Simulation summary

PBEsol on HSE06 geometries predicts that the Mg_Si-Oᵢ associate in 4H-carborundum [P6₃mc] (4H polytype, charge +1, spin 1/2, on the quasi-cubic site of Si, about C1 symmetry, nucleus: Si with 4 C at 1.86 to 1.88 Å, 1.86 Å from the atom with the most spin, the higher in isotropic coupling's size of 2 such) (remark: the isotropic part lacks core polarization) has a ²⁹Si Fermi contact term of 16.3 MHz and an axial spin-dipolar term b of the ²⁹Si A-tensor (A∥ = a_iso + 2b) of 0.43 MHz.